Calculated properties

* hexagonal CrGeN2 [P63/mmc]: r2SCAN average DOS within approximately ±0.2 eV of the Fermi level 0.345 states/eV per atom
* tetragonal ordered In0.5Ga0.25Al0.25Sb [I-4]: MS-B86bl (remark: doubtful: the gap is so narrow that the bands may be inverted) hole conductivity effective mass (directional harmonic mean) 0.043 m₀
* ZnTaN2 [P4/mmm], on the lattice of MgTaN2: TPSS average DOS within approximately ±0.2 eV of the Fermi level 0.199 states/eV per atom, mean Fermi speed 8.392 10⁵ m/s
* SrHgF4 [P4/mmm], on the lattice of CaHgF4: LDA calculated smallest valence-to-conduction band gap at the same k-point 2.397 eV
* rhombohedral CsMgZnBO3Br2 [R3]: HSE06 lowest zone-center optical phonon frequency (negative if imaginary) 33.16 cm⁻¹
* hexagonal ZrAgCu intermetallic [P-6m2]: MS-PBEl mean atomic volume 16.9 Å³/atom
* tetragonal ordered In0.4Ga0.2Al0.4P [I-4m2], sheared by +1.5% between the [110] and [001] axes: PBEsol static dielectric constant κ 12.3
* triclinic Mg2Zn3CdS2Se4 [P1], biaxial ε∥ = -1.5%, (100) plane: HSE06 longest Mg–X distance (X = first-shell neighbor) 2.576 Å, relative change in the (100) interplanar spacing 1.111 %
* RbAgPo [P4/nmm]: HSE06 electron band mass 0.10 m₀
* hexagonal nickel indium antimonide Ni2InSb [P-6m2]: r2SCAN electron-phonon resistivity at 300 K 7.5 μΩ·cm
* La4O4BrClI2 [I4mm]: r2SCAN (remark: doubtful: it relaxed to a cell whose proportions differ from the given one's by over 8%) hole conductivity effective mass (directional harmonic mean) 0.794 m₀, highest Γ-point phonon frequency of the simulation cell 531.2 cm⁻¹, E_mix (ref. La2O2ClI and La2O2BrI, both P4mm) 2.464 meV/atom
* La2RuAgC [P4/mmm]: LAK calculated band gap 0.00 eV
* orthorhombic niobium titanium nitride NbTiN2 [Pmc21]: SevenNet-0 (machine-learned potential) mean atomic volume 10.5 Å³/atom
* hexagonal ordered BaZnSi0.5Sn0.5 [P-6m2]: HSEsol average DOS within approximately ±0.2 eV of the Fermi level 0.230 states/eV per atom
* rhombohedral GeBi2SeTe3 [R3m], biaxial ε∥ = +2.4%, (11-20) plane: r2SCAN+rVV10 (remark: without LO-TO splitting) highest optical phonon frequency at Γ 181 cm⁻¹
* trigonal SnMoS3Te [P3m1]: LDA average DOS within approximately ±0.2 eV of the Fermi level 0.149 states/eV per atom